## Li2NaP in R3m, rhombohedral
HSE results
calculated smallest direct gap: 1.220 eV

## AlGa4ScAs6 in P3m1, trigonal
OFR2 results
formation energy: -0.49 eV/atom

## C2F6S in P21/m, monoclinic
BEEF-vdW results
volume: 14.3 Å³/atom

## Sr3CaN2F2 in R-3m
DD-r2SCANH results
calculated band gap: 3.28 eV

## PtRhSi in F-43m
HSEsol results
lowest optical phonon at the zone centre (negative if imaginary): 228.0 cm⁻¹

## beta-W, +1.2% biaxial strain in the (110) plane
MACE-MPA-0 (machine-learned potential) results
lowest optical phonon at the zone centre (negative if imaginary): 67.12 cm⁻¹

## Li2GeSe3 in Imm2, orthorhombic
GGA-PBEsol results
electron effective mass: 0.33 m_e

## ZrMoSi2 in Pmm2
r²SCAN results
density of states within about 0.2 eV of the Fermi level: 0.452 states/eV per atom
mean Fermi velocity: 5.524 10⁵ m/s
Drude plasma energy (mean over directions): 5.019 eV
resistivity times mean free path, ρλ (mean over directions): 12.59 10⁻¹⁶ Ω m²